Simulation summary

Calculations on S$_6$SnTiZr (P3m1) with HSE06+D3(BJ) yield a formation enthalpy of -1.33 eV/atom.